BiSb3Te6 (space group R3m), temperature: 900, bands: hse06 | Boltzmann transport at a constant relaxation time (r²SCAN's bands fitted to HSE06's, with spin-orbit coupling) | Seebeck coefficient α (no doping, 900 K) 41 μV/K
Ga4SnSb2Te (space group I-42m), temperature: 900, bands: hse06 | Boltzmann transport at a constant relaxation time (r²SCAN's bands fitted to HSE06's, with spin-orbit coupling) | Seebeck coefficient α (no doping, 900 K) -269 μV/K